At the HSE level, LiAgGeO3 (space group P212121) shows an average distance d_avg from Li to the 2 nearest atoms of 1.967 angstrom.